With r2SCAN+SOC, we obtain for the (1 0 0) surface plane of Y5SbBi4 (Immm) (8.8 Å thin film) (remark: doubtful: it includes the strain energy of another functional's geometry) a specific surface energy of 1.02 J/m2. With PBEsol, we obtain for the (101) surface of Nb5Se4 (I4/m) (6.4 Å film) a specific surface energy of 1.47 J/m2. With PBEsol, we obtain for the (110) surface of Co4Zn (I4/m) (3.9 Å film) a specific surface energy of 2.93 J/m2. With LDA, we obtain for the (010) surface of Ti3C2N (Immm) (6.4 Å film) (remark: doubtful: it includes the strain energy of another functional's geometry) a specific surface energy of 1.96 J/m2. With vdW-DF-C09, we obtain for the (010) surface of Zr3Zn4In2 (C2/m) (8.8 Å film) (remark: doubtful: it includes the strain energy of another functional's geometry) a specific surface energy of 1.86 J/m2. Calculations on the (10-10) surface of Pd2NiTe6 (P-31m) (17.9 Å film) with PBEsol yield a specific surface energy of 0.70 J/m2. Calculations on the (0 1 0) surface plane of Pt3S2Se2Te2 (C2/m) (7.7 Å thin film) with HSE06 (remark: doubtful: it includes the strain energy of another functional's geometry) yield a specific surface energy of 0.83 J/m2. Calculations on the (0 1 0) surface plane of La2PtSn2 (C2/m) (4.6 Å thin film) with BEEF-vdW (remark: doubtful: it includes the strain energy of another functional's geometry) yield a specific surface energy of 1.00 J/m2. Calculations on the (010) surface of Au2GeBi2 (P-1) (6.0 Å film) with LDA (remark: doubtful: it includes the strain energy of another functional's geometry) yield a specific surface energy of 0.69 J/m2. Calculations on the (1 1 0) surface plane of B2 PtAl (4.3 Å thin film) with MEAM (force field) yield a specific surface energy of 1.71 J/m2. With r2SCAN+SOC, we obtain for the (1 1 1) surface plane of Ba6Sr2Pd (Fm-3m) (14.4 Å thin film) a specific surface energy of 0.28 J/m2. With PBEsol, we obtain for the (1 1 0) surface plane of PtNi4Cu4 (I4/mmm) (10.7 Å thin film) a specific surface energy of 2.23 J/m2. Calculations on the (0 1 0) surface plane of ZrMnGe (Pnma) (7.4 Å thin film) with vdW-DF-C09 (remark: doubtful: it includes the strain energy of another functional's geometry) yield a specific surface energy of 2.46 J/m2. Calculations on the (11-20) surface plane of Ru (R-3m) (5.4 Å thin film) with HSE06 (remark: doubtful: it includes the strain energy of another functional's geometry) yield a specific surface energy of 3.52 J/m2. With MACE-MPA-0 (machine-learned potential), we obtain for the (11-20) surface plane of K2AgAuTe2 (P-6m2) (7.0 Å thin film) a specific surface energy of 0.28 J/m2. Calculations on the (1 0 0) surface plane of SrCaHgP2 (Cmc21) (8.5 Å thin film) with HSE06 yield a specific surface energy of 0.94 J/m2. Calculations on the (1 0 0) surface plane of Zn2SnSiAs4 (I-42m) (8.5 Å thin film) with r²SCAN yield a specific surface energy of 0.86 J/m2. Calculations on the (11-20) surface plane of RbAlPH (P63mc) (9.9 Å thin film) with HSE03 (remark: doubtful: it includes the strain energy of another functional's geometry) yield a specific surface energy of 0.48 J/m2. Calculations on the (11-20) surface of Mn2Fe5Co (P-6m2) (3.7 Å film) with PBEsol (remark: doubtful: the cells may differ in a second way, such as a distortion that only some of them made, so their differences needn't come from the stated change) yield a specific surface energy of 3.23 J/m2. Calculations on the (0 1 0) surface plane of Sr2PtZn (Amm2) (4.4 Å thin film) with r²SCAN yield a specific surface energy of 0.56 J/m2. Calculations on the (1 1 0) surface plane of Ta2Ru3IrAl2 (P4mm) (4.3 Å thin film) with r²SCAN yield a specific surface energy of 2.32 J/m2. Calculations on the (1 0 0) surface plane of orthorhombic YNiO3 (11.0 Å thin film) with r²SCAN yield a specific surface energy of 1.51 J/m2. Calculations on the (1 0 0) surface plane of ZrIrCu (Cmcm) (6.3 Å thin film) with LDA (remark: doubtful: it includes the strain energy of another functional's geometry) yield a specific surface energy of 2.56 J/m2. With r2SCAN+D3(BJ), we obtain for the (001) surface of MgB2C2 (Pnnm) (5.5 Å film) a specific surface energy of 2.83 J/m2.